Calculated properties

Q: What does rev-vdW-DF2 give for the band of the bend of GeH bonded to three Si (2 modes per cell) at the reacting site before the step Cl* + H* → HCl(g) (at an adatom and the nearest rest atom (Si-Cl and Ge-H)) on otherwise clean Si(111)-2×2 with adatoms (cell covering 1.5 square nanometres)?
A: The intensity-weighted centroid of the harmonic frequencies is 553 cm^-1.

Task: estimate the RPBE at r2SCAN's lattice result for a nearest-neighbor Si(Y)–H(i) pair in cubic Y2O3 (charge 0, C3 symmetry, local vibrational mode: the highest of 4, mainly a stretch of Si-H) (remark: the structure may be metastable in r2SCAN).
Answer: ω_harm 2297 cm^-1

Task: estimate the PBEsol result for the band of the O-H stretch of hydrogen-bonded OH bonded to Mo (one mode per cell) at the reacting site before the step O-MoCl3(OH)* + H2O → O-MoCl2(OH)2* + HCl (earlier: MoCl5 binds at O-H and loses Cl as HCl, then H2O replaces the grafted group's Cl with OH, releasing HCl) on α-cristobalite SiO2(101) slab bearing 4.9 single silanols (≡Si-OH) per square nanometer of surface (cell covering 1.6 square nanometres) (remark: such values missed their lab check in r2SCAN+rVV10).
Answer: harmonic vibrational wavenumber ν̃ 2582 cm^-1

Task: estimate the r2SCAN result for a nearest-neighbor Ge(La)–O(i) pair in hexagonal La2O3 (charge -1, C1 but nearly Cs symmetry, local vibrational mode: the 5th highest of 5, mostly of atoms other than the defect's O) (remark: its lab check passed, but had no case like this; the structure may be metastable in r2SCAN; the structure changed as it relaxed; may lie within the host's longitudinal optical band).
Answer: ω_harm 569 cm^-1 and harmonic frequency ω with the defect oxygen atom labeled as ¹⁸O instead of ¹⁶O 568 cm^-1